Calculated properties

Q: What does r2SCAN meta-GGA give for a Zn atom (bonded to 4 O; 3.22 Å from the defect) at an O vacancy (charge +2; the missing O was bonded to 4 In; nearest metals In at 2.3 Å, In at 2.5 Å, In at 2.6 Å, Zn at 3.2 Å and In at 3.4 Å) in amorphous indium gallium zinc oxide with an atomic ratio of In:Ga:Zn = 4:2:3 (remark: not checked against measurements; a learned potential made the glass; without the cell's charged background, about 0.2 eV higher per unit of positive charge; with the core hole its sign may differ)?
A: The initial-state Zn 1s binding energy relative to the average for zinc in the defect-free film is -0.03 eV and the defect-induced initial-state shift in the Zn 1s binding energy of the same atom is -0.01 eV.

Task: estimate the r2SCAN+rVV10 result for the reaction O-Si(OEt)3* + H2O → O-Si(OH)(OEt)2* + EtOH (co-reactant's ligand exchange; following O-H* + Si(OEt)4 → O-Si(OEt)3* + EtOH; the grafted Si is bonded to two O of the surface) on hydroxylated HfO2 (monoclinic) (-111), 2.3 terminal + 2.3 bridging OH/nm^2 (surface cell area 1.31 nm²).
Answer: R(H-O) in the transition-state geometry, new bond 1.24 Å, R(Si-O) in the transition-state geometry, new bond 1.83 Å, transition-state interatomic distance of the O–H bond broken in the reaction 1.16 Å, transition-state interatomic distance of the Si–O bond broken in the reaction 2.86 Å, transition-state interatomic distance of the Hf–O bond broken in the reaction 2.13 Å and lower bound on the imaginary frequency of the transition state 199 cm^-1

Q: What does ωB97X-D3(BJ) give for the gas-phase reaction Zr(OH)3Cl + H2O → Zr(OH)4 + HCl?
A: The d(Zr-Cl) for the reacting bond of reactant 1 is 2.38 Å, the Mayer bond index for the Zr-Cl bond that reacts in the first reactant is 0.94, the atomic charge of Zr in the first reactant from Hirshfeld population analysis is 0.83 e, the d(H–O) of the reacting bond in the second reactant is 0.96 Å and the Mayer bond order of the second reactant's reacting hydrogen–oxygen bond is 1.00.

Q: What does r2SCAN+rVV10 give for the removal of one surface atom as SiF4(g) on α-quartz SiO2(10-10) with 7.6 vicinal silanols per nm², after replacing 7.6 OH per nm² by F (1.31 nm² cell) (remark: not checked against measurements; an upper bound)?
A: The energy of removal at the most favourable site found, using surface ligands where any are needed is 9.19 eV.

Q: What does DD-r2SCAN give for the point defect La_Zr in HfZrO4 (HZO) (space group Pc) (net magnetization 2 μB (q = +1), 1 μB (q = 0)) (remark: the same atoms are lower as another defect; such values missed their lab check)?
A: The photon energy of vertical emission on electron capture at charge +1, if radiative is 4.04 eV.

Task: estimate the LAK on r2SCAN geometries result for an O atom (bonded to 1 In, 1 Ga and 2 Zn; 2.55 Å from the defect) at an O vacancy (charge 0; the missing O was bonded to 2 Ga and 1 Zn; nearest metals Ga at 1.5 Å, Ga at 1.5 Å, Zn at 2.0 Å, Ga at 2.9 Å and Zn at 3.5 Å) in amorphous indium gallium zinc oxide with an atomic ratio of In:Ga:Zn = 1:3:2 (remark: such values missed their lab check; a learned potential made the glass).
Answer: ¹⁷O C_Q -1.66 MHz

Q: What does HSEsol give for the (Zn_Sn–Ta_Sn) defect complex in rutile tin dioxide (lowest formation energy configuration for each q) (remark: the supercell may bias an open shell's anisotropy; not checked against measurements)?
A: The gradient of formation energy against tensile biaxial strain, (001) plane, charge +1, p-type limit (E_F at VBM) is -19 meV/%, the lowest slope of formation energy vs. tensile strain among defect orientations, uniaxial stress along [100], charge +1, Fermi level at the valence band maximum is -10 meV/% and the upper limit over orientations of the formation energy vs. tensile strain slope, uniaxial stress along [100], charge +1, Fermi energy at the valence band edge is 2 meV/%.

Q: What does HSE06 hybrid DFT give for the point defect Ag_i in B-niobium(V) oxide (space group C2/c) (chemical potentials referenced to the elemental phases) (remark: a lower state may be missing; an unsure finite-size correction; not checked against measurements)?
A: The E_f(q = +5, E_F = E_VBM) is -4.45 eV.

Q: What does HSE06 on r2SCAN geometries give for a periodically ordered alloy containing 1 Zn_Ge per 16 Ge lattice sites in Ge (germanium) (space group Fd-3m) (neutral Ge15Zn supercell, space group F-43m, (111)[11-2] shear, all other stress components relaxed) (remark: on a coarse k-mesh that may miss the band edges)?
A: The E_g at the highest stress reached in r2SCAN (highest filled to lowest empty state, 0 if the impurity supplies carriers) is 0.00 eV.

Q: What does r2SCAN+rVV10 give for the etch step (*Si)(*SiH)2Si(NH2) + HF(g) → (*Si)(*SiH)SiF(NH2) + *SiH2 (HF breaking the Si-Si chain bond) on Si(110), with one H on each top Si atom (1.25 nm² cell) (remark: not checked against measurements)?
A: The reactant adsorption energy (negative if bound) is -0.53 eV, the reaction energy from separated reactants to product is -0.13 eV and the energy of reaction from isolated reactants to product at the most favorable site sampled is -0.22 eV.

Task: estimate the LAK on r2SCAN geometries result for an In atom (bonded to 5 O; 2.65 Å from the defect) at an O vacancy with one H 2.8 Å away (charge -1; as H on metal; the missing O was bonded to 2 Ga and 2 Zn; the metals nearest to the vacant site are Ga at 1.5 Å, Ga at 1.6 Å, Zn at 2.5 Å, Zn at 2.8 Å and Ga at 3.6 Å) in underdense amorphous InGaZnO4 of density 5.24 g/cm³ (remark: such values missed their lab check, which had only other elements; a learned potential made the glass; metals trap two of the electrons, and in HSE06 such forms are almost never as stable as charge +1).
Answer: indium-115 quadrupolar coupling C_Q 216 MHz

Task: estimate the RPBE result for a Mg monomer on Ru(0001) (non-reacted adsorption configuration) (remark: the same calculation in r2SCAN+rVV10 missed its lab check).
Answer: E_bind vs. free atom (> 0 if bound) 1.97 eV

Task: estimate the PBEsol on HSE06 geometries result for the (Ca_Y–Al_Y) defect complex in cubic yttria (space group Ia-3) (charge 0, spin 1/2, on the Y site with 6 O at a mean 2.28 Å and the Y site with 6 O at a mean 2.28 Å, about C1 symmetry, nucleus: O with 4 Y at 2.23 to 2.35 Å, 2.81 Å from the atom with the most spin) (remark: a lower, rearranged state exists).
Answer: ¹⁷O A_iso -8.07 MHz, anisotropic ¹⁷O hyperfine coupling constant b (A∥ = a + 2b) -11.8 MHz, ¹⁷O quadrupole coupling constant 1.07 MHz and site spin magnetisation (Voronoi-cell integration) 0.075 electrons

Task: estimate the PBEsol on r2SCAN+rVV10 geometries result for a polar o-phase (Pca21) ZrO2 (001) film with 6 layers of metal ions and vacuum on both sides (polar axis along c, 1×2 supercell, positive face with 2 added OH⁻ and negative face with 2 added H⁺, 1 substitutional Ta on Zr and 1 substitutional N on O per 53 Å² cell, dopants in the outermost cation plane on the positive side) (remark: not checked against measurements; includes a lasting rearrangement of the host; sensitive to the arrangement of H).
Answer: vacuum-level offset of the doped film minus that of the undoped film (positively polarized surface relative to negatively polarized surface) -0.13 eV

Q: What does DD-PBE0 on HSE06 geometries give for the (F_O–F_O) defect complex in alpha-aluminum oxide (space group R-3c) (charge -1, spin 1/2, about C1 symmetry, nucleus: Al with 5 O at 1.89 to 2.07 Å, 2.61 Å from the atom with the most spin) (remark: this charge is never the stable one; the isotropic part lacks core polarization)?
A: The ²⁷Al Fermi contact coupling A_iso is 596 MHz and the ²⁷Al dipolar hyperfine coupling b (A_∥ = a_iso + 2b) is 19.9 MHz.

Q: What does DD-PBE0 on HSE06 geometries give for the (Mg_Zn–Cu_Zn) defect complex in zincite (zinc oxide) (charge 0, spin 1/2, about C1 symmetry, nucleus: O with 3 Zn at 1.96 Å and 1 Cu at 2.04 Å, 2.04 Å from the atom with the most spin)?
A: The ¹⁷O A_iso is -1.15 MHz, the anisotropic ¹⁷O hyperfine coupling constant b (A∥ = a + 2b) is -2.91 MHz, the ¹⁷O quadrupole coupling constant is 0.83 MHz and the site spin magnetisation (Voronoi-cell integration) is 0.013 electrons.

Q: What does r2SCAN + transition-state theory with a kT/h prefactor give for an N vacancy near the interface of SiO2 on the polar faces of Al0.25Ga0.75N (0.7 Å into the Al0.25Ga0.75N from interface 2, the N face, (000-1), of Al0.25Ga0.75N against SiO2, total charge +1, reaction: among the atoms of the N vacancy + H2, a step that breaks Al-H, Ga-H, Ga-H and Si-H and forms Al-H, Ga-H, Ga-H and Si-H) (remark: one path at one site in one model; a more direct path may be much lower; not checked against measurements)?
A: The base-10 logarithm of the zero-point-corrected forward rate in s⁻¹ at 125 °C is -22.3, the base-10 logarithm of the zero-point-corrected forward rate in s⁻¹ at 400 °C is -7.7, the decadic logarithm of the ZPVE-corrected rate constant of the reverse reaction in s⁻¹ at 125 °C is -22.3 and the decadic logarithm of the ZPVE-corrected rate constant of the reverse reaction in s⁻¹ at 400 °C is -7.7.

Q: What does r2SCAN on PBEsol geometries give for Mo72Si18O10 with an amorphous structure (melt-and-quench method) (remark: a learned potential made the glass)?
A: The approximate Mo contribution to the projected density of states at the Fermi level is 97 %, the approximate Si contribution to the projected density of states at the Fermi level is 2 % and the approximate O contribution to the projected density of states at the Fermi level is 2 %.

Task: estimate the RPBE ΔSCF on r2SCAN+rVV10 geometries result for an O atom (bonded to 3 Pt of the surface) of the adsorbed product of the step OH* → O* + H* (earlier: OH is adsorbed alone) on bare Pt(111) surface (surface coverage 0.94 nm⁻²) (remark: not checked against measurements; the program warned about the relaxation's electronic state; the product may have lower forms).
Answer: shift in O 1s core ionisation energy (binding energy plus adsorbate-free surface work function) relative to oxygen attached to 2 H in H2O gas -4.32 eV

Task: estimate the DFT-LDA result for polar orthorhombic (Pca21) HfO2 with Gd on 12.5% of the cation sites and F on 6.25% of the anion sites (fully relaxed, one Hf28Gd4O60F4 SQS, uniform switching through the tetragonal P4_2/nmc structure) (remark: the same calculation in r2SCAN+rVV10 missed its lab check; real films switch at far lower fields).
Answer: intrinsic coercive field for forward switching, from the steepest slope of the energy path 16.3 MV/cm and intrinsic coercive field from the maximum slope of the switching path, backward 13.8 MV/cm

Task: estimate the r2SCAN meta-GGA result for V_Ga near the interface of pseudomorphic In0.5Ga0.5As on InP(001) (2.3 Å from the interface 1 plane, in In0.5Ga0.5As, coordinated to 4 As) (remark: one site in one model; one charge is only metastable; the defect moves or rebonds away from this site; not converged with the cell's size; the same calculation in HSE06 missed its lab check).
Answer: Fermi level position above the In0.5Ga0.5As VBM where the stable charge state changes between +3 and +1 -0.43 eV, Fermi level position above the In0.5Ga0.5As VBM where the stable charge state changes between +1 and 0 0.43 eV, Fermi level position above the In0.5Ga0.5As VBM where the stable charge state changes between +1 and -2 0.27 eV and Fermi level position above the In0.5Ga0.5As VBM where the stable charge state changes between 0 and -1 0.28 eV

Task: estimate the optB86b-vdW on r2SCAN geometries result for vacancy-assisted antimony migration in ZrC (zirconium carbide) (space group Fm-3m) (on the C sublattice, in a pair with one C vacancy) (remark: the same calculation in r2SCAN missed its lab check).
Answer: activation energy for diffusion with a frozen-in vacancy concentration 3.26 eV

Task: estimate the r2SCAN+rVV10 result for fluorinated anatase TiO2(101), with 5.2 terminal F and 5.2 bridging F per nm², after adsorbing 6.9 HF per nm² (surface unit cell of 1.16 nm²) (remark: a rebuilt layer, which a real surface needn't reach).
Answer: number of severed backbonds in the slab cell 10

Task: estimate the r2SCAN+rVV10//rev-vdW-DF2 result for the reaction SiH2Cl2* → SiH2Cl* + Cl* on Si-terminated tetragonal WSi2(112) precovered with 6.4 Br per nm² (1.24 nm² cell) (remark: the same calculation in rev-vdW-DF2 missed its lab check on clean surfaces' barriers; the layer has a lower arrangement that the search missed; the surface itself rearranges).
Answer: transition-state level on the energy profile, with the gas-phase reactant as zero 1.62 eV and change in transition-state energy from the clean surface, with both energies relative to the gas 1.44 eV